mercury selenide [#62], -2.25% (100) biaxial strain by PET-OMAD-S+D3(BJ) (machine-learned potential) (remark: doubtful: it relaxed to a cell whose proportions differ from the given one's by over 8%) -> energy difference ΔE with respect to the unstrained lattice 4.622 meV per atom, ⟨σ∥⟩ (tension positive) -1.249 GPa
Ag2 B1 Ga1 Se3 Te1 [#1] by r²SCAN -> volume 23.2 Å³/atom
Cd1 Cu1 Zr1 [#187] by GGA-PBEsol -> compression modulus 113 GPa
Ga1 Si1 Ti1 [#63], P = 3 GPa by HSE -> D(E) averaged from about 0.2 eV below to about 0.2 eV above EF 0.331 states/eV per atom
copper indium telluride [#31] by GGA-PBEsol -> elastic-constant Debye temperature TD 186.0 K [lab value: CuInTe2 (chalcopyrite, I-42d): Debye temperature 195 K]
Bi1 La1 O6 Ti1 [#149] by GGA-PBEsol -> εs 27.7
Mg3 Nd1 [#225] by SOGGA (remark: without LO-TO splitting) -> highest phonon wavenumber at q = 0 (without LO–TO splitting) 232 cm^-1
Ga1 Ge3 In2 [#6] by GGA-PBEsol -> D(E) averaged from about 0.4 eV below to about 0.4 eV above EF 0.476 states/eV per atom
As1 Ga3 P2 [#156], -1.5% (0001) biaxial strain by r²SCAN0 -> calculated electronic band gap 2.77 eV
Mo9 Nb1 W2 [#71] by HSE -> calculated electronic band gap 0.00 eV
Al5 As4 In1 P2 [#156] by GGA-PBEsol -> elastic stiffness coefficient c13 37.80 GPa, elastic stiffness coefficient c33 148.8 GPa, elastic stiffness coefficient c44 30.47 GPa, Hill-averaged Poisson ratio 0.281, calculated Vickers hardness (empirical relation) 5.670 GPa, polycrystalline longitudinal sound velocity 5.770 km/s
Sc2AlGaW2O12 [P-3] by PET-OMat-S (machine-learned potential) -> transverse acoustic velocity vT in polycrystalline form 3.767 km/s, elastic-constant Debye temperature TD 561.2 K